CaAl₂ZrO₆ (P4/mmm) by MACE-MPA-0+D3(BJ) (machine-learned potential) => lowest optical phonon at the zone centre (negative if imaginary) -198.3 cm⁻¹
Co₁₀Pd₅Ni (Pm) by EAM (force field) => lowest optical phonon at the zone centre (negative if imaginary) 73.16 cm⁻¹
BiSbSTe₂, ultrathin sheet, both in-plane lattice constants changed by +4.5% by DFT-PBEsol => lowest optical phonon at the zone centre (negative if imaginary) 37.34 cm⁻¹
cubic K2TeCl6 (Fm-3m) by DFT (LDA) => lowest optical phonon at the zone centre (negative if imaginary) -55.36 cm⁻¹
InAlAsSb (Pmm2), -1.2% biaxial strain in the (001) plane by DFT-PBE => lowest optical phonon at the zone centre (negative if imaginary) 55.88 cm⁻¹
WMoCSi (Pmm2) by DFT-PBE => lowest optical phonon at the zone centre (negative if imaginary) 119.7 cm⁻¹
α′-Ag₃In by MACE-MPA-0 (machine-learned potential) => lowest optical phonon at the zone centre (negative if imaginary) 81.96 cm⁻¹
BaAg₂ZrTe₄ (Cmm2), at 1 GPa by DFT-PBE => lowest optical phonon at the zone centre (negative if imaginary) 30.19 cm⁻¹
BSb, ultrathin sheet by DFT (LDA) => lowest optical phonon at the zone centre (negative if imaginary) 125.9 cm⁻¹
Ca2WReO6 (Fm-3m) by CHGNet 0.3.0 (machine-learned potential) => lowest optical phonon at the zone centre (negative if imaginary) -224.8 cm⁻¹
CuAu-ordered Al₀.₅Ga₀.₅N, ε_biax = -1% in the (001) plane by r2SCAN+D3(BJ) => lowest optical phonon at the zone centre (negative if imaginary) 261.3 cm⁻¹
B₂PN, ultrathin sheet, both in-plane lattice constants changed by -1.5% by DFT-PBEsol => lowest optical phonon at the zone centre (negative if imaginary) 32.31 cm⁻¹
quartz-type BeF₂ (P3₁21), +0.75% shear deformation between [112̄0] and [0001] by DFT-PBE => lowest optical phonon at the zone centre (negative if imaginary) 78.44 cm⁻¹, mean electronic relative permittivity 1.774, long-wavelength refractive index (mean over directions) 1.332 [experiment: unstrained BeF2 (amorphous): refractive index 1.3 (at 1-1.5 um wavelength)]
LiAg₂Ge (Fm3̄m) by DFT-PBE => lowest optical phonon at the zone centre (negative if imaginary) 88.27 cm⁻¹
ZnHgSeTe (Pmm2), +1% (100) biaxial strain, out-of-plane dimension fixed by DFT-PBE => lowest optical phonon at the zone centre (negative if imaginary) 33.50 cm⁻¹
ReSTe (R3m) by optB88-vdW => lowest optical phonon at the zone centre (negative if imaginary) 76.91 cm⁻¹